compound, symmetry, case, method, result
Co2HfSi2, I4/mmm, "+1.5% biaxial strain in the (100) plane, other dimensions held", r²SCAN, mean nearest-neighbor separation 2.364 angstrom; min. Co–1NN distance 2.234 angstrom; maximum first-shell Co–neighbour separation r_max 2.244 angstrom
ordered Sr0.25Ca0.75Te0.5S0.5, "Cmmm, no. 65", -, r2SCAN+D3(BJ)-ATM, effective mass of electrons 0.35 m0